DFT results

K2N2F (C2/m) by HSE → maximum absolute site-projected moment within N spheres 0.15 Bohr magnetons
Li4 Mg1 Mn1 O6 (C2) by HSE → maximum absolute site-projected moment within Mn spheres 2.71 Bohr magnetons, maximum absolute site-projected moment within O spheres 0.54 Bohr magnetons
F6 Mg1 Na1 Rb2 (Fm-3m) by HSE → maximum absolute site-projected moment within F spheres 0.17 Bohr magnetons
CsCd2F6 (P-31m) by HSE → maximum absolute site-projected moment within F spheres 0.21 Bohr magnetons, maximum absolute site-projected moment within Cd spheres 0.10 Bohr magnetons
RbPdTeO6 (P312) by HSE → maximum absolute site-projected moment within Pd spheres 0.27 Bohr magnetons, maximum absolute site-projected moment within O spheres 0.24 Bohr magnetons
RbLi4Cu3Cl12 (Im-3) by HSE → maximum absolute site-projected moment within Cu spheres 0.64 Bohr magnetons
Ca1 O8 Sb2 V1 (Cmmm) by HSE → maximum absolute site-projected moment within V spheres 0.79 Bohr magnetons
Ce3 Li1 Na4 S8 (R-3m) by HSE → maximum absolute site-projected moment within Ce spheres 0.98 Bohr magnetons
Cs2 F6 Tl1 (Fm-3m) by HSE → maximum absolute site-projected moment within F spheres 0.25 Bohr magnetons, maximum absolute site-projected moment within Tl spheres 0.10 Bohr magnetons
O8 Rh4 Y1 (R-3m) by HSE → maximum absolute site-projected moment within O spheres 0.26 Bohr magnetons, maximum absolute site-projected moment within Rh spheres 0.16 Bohr magnetons
MgCoFeO4 (P4122) by HSE → maximum absolute site-projected moment within Fe spheres 3.83 Bohr magnetons, maximum absolute site-projected moment within O spheres 0.15 Bohr magnetons
Cd1 F12 Li6 (R-3) by HSE → maximum absolute site-projected moment within F spheres 0.50 Bohr magnetons, maximum absolute site-projected moment within Cd spheres 0.17 Bohr magnetons
Cu1 F6 K1 Li1 (C2/m) by HSE → maximum absolute site-projected moment within Cu spheres 0.72 Bohr magnetons
O6 Pd1 Sb1 Sr1 (P312) by HSE → maximum absolute site-projected moment within Pd spheres 0.28 Bohr magnetons, maximum absolute site-projected moment within O spheres 0.26 Bohr magnetons
CoF₃ (cobalt trifluoride) (P3₁21) by HSE → maximum absolute site-projected moment within Co spheres 3.16 Bohr magnetons [experiment: CoF3 (R-3c): ordered moment 4.4 μB (for Co, 4.2 K)]
F3 Ir2 O2 (C2/c) by HSE → maximum absolute site-projected moment within Ir spheres 0.31 Bohr magnetons, maximum absolute site-projected moment within O spheres 0.23 Bohr magnetons